We ran r2SCAN on Ti2Sn (P63/mmc, #194) and found that its shear modulus is 67 GPa and its Young's modulus is 170 GPa.